- lanthanum lutetium aluminum oxide LaLuAl2O6 (No. 125): HSE06@PBE theoretical Eg (direct) 5.263 eV
- Sr-Ga compound SrGa2 (No. 191): TPSS electronic density of states near the Fermi level (within about 0.2 eV) 0.450 states/eV per atom, mean Fermi speed 5.391 10⁵ m/s
- ordered Sn0.5Si0.5O2 (No. 113): DFT (LDA) heat of formation -2.45 eV per atom
- rubidium platinum carbide Rb2PtC2 (No. 164): PET-MAD-S 1.6 (machine-learned potential) heat of formation -0.19 eV per atom
- tantalum cobalt boride Ta3Co5B2 (No. 127): DFT (PBE) a-axis lattice constant 8.403 Å, unit-cell edge length c 3.246 Å
- lithium iron niobium oxide Li2Fe3NbO8 (No. 166): DFT (PBE) (remark: not the ground state) density 4.297 g/cm3, average nearest-neighbour interatomic distance 1.999 Å, a-axis lattice constant 5.988 Å, unit-cell edge length c 15.02 Å, mean bond length between the Fe site and its 6 nearest neighbours 2.053 Å
- ordered W0.5Mo0.5S0.5Se1.5 (No. 156), +0.8% strain applied along the [11-20] axis: MACE-MPA-0+D3(BJ) (machine-learned potential) volume 19.8 Å3/atom
- barium bismuth arsenide Ba4BiAs (No. 63): PET-OMAD-S (machine-learned potential) bulk modulus K 25 GPa
- Nb-Co-Pt compound NbCo2Pt (No. 123), with the lattice vectors of NbCo2Ni: DFT (r2SCAN) theoretical energy gap 0.00 eV
- thulium vanadium oxide TmVO4 (No. 141), +1% strain applied along the [110] axis: DFT (PBE) average transverse strain -0.386 %
- Ru3Si2 (P-6m2): PET-OMat-S (machine-learned potential) volume 14.8 Å3/atom
- Sn2SiGe3 (No. 8): PET-OMat-S (machine-learned potential) heat of formation 0.07 eV per atom
- hafnium oxide HfO2 (No. 29), +2% strain applied along the [100] axis: rSCAN (remark: doubtful) electron band mass 1.62 m0
- TaSi4C5 (R3m): PET-OMat-S (machine-learned potential) volume 11.2 Å3/atom
- potassium lutetium hafnium oxide KLuHf2O6 (No. 38), at 8 gigapascals: DFT (PBEsol) theoretical Eg (direct) 4.448 eV
- 4H-GeC, (0001)-plane biaxial strain: +2%: DFT (LDA) (remark: without LO-TO splitting) highest-frequency Γ mode without LO–TO splitting 780 cm⁻¹
- ordered AlP0.75As0.25 (No. 115), (001)-plane biaxial strain: +0.75%: DFT (PBE) a-axis lattice constant 3.964 Å, unit-cell edge length c 11.03 Å, density 2.643 g/cm3, average nearest-neighbour interatomic distance 2.407 Å, shortest As–X distance (X in the first shell) 2.460 Å, maximum first-shell bond length around arsenic 2.460 Å
- Sr4Bi2PN (Amm2): MACE-MPA-0 (machine-learned potential) (remark: without LO-TO splitting) highest-frequency Γ mode without LO–TO splitting 344 cm⁻¹
- Zr2N2O (No. 139): SevenNet-l3i5 (machine-learned potential) arithmetic mean of the Voigt and Reuss shear moduli 31.87 GPa, Hill Young's modulus EH 88.96 GPa, maximum zone-centre vibrational frequency of the computational cell 771.5 cm⁻¹, ν_VRH 0.396, vL (polycrystal) 6.704 km s⁻¹, aggregate shear-wave velocity VS 2.786 km s⁻¹
- GeSe, nanosheet, biaxial strain ε∥ = +2%: HSE06@PBE theoretical Eg (direct) 1.440 eV
- Ag2Ba2CS (No. 187): revPBE+D3(BJ) volume 23.5 Å3/atom
- ordered Cd0.75Zn0.25Se (No. 7): DFT (r2SCAN) harmonic mean of the directional hole effective masses 0.280 m0, energy difference ΔE with respect to the P21 ordered configuration 3.052 meV per atom
- cobalt thallium nitride Co3TlN (No. 221): DFT (PBE) heat of formation 0.17 eV per atom
- sodium ytterbium sulfide NaYbS2 (No. 166): DFT (PBEsol) min. optical phonon freq. at Γ (imag. as negative) 121.2 cm⁻¹, average high-frequency dielectric constant 5.367, orientationally averaged refractive index in the long-wavelength limit 2.317, optical birefringence (extraordinary minus ordinary) -0.316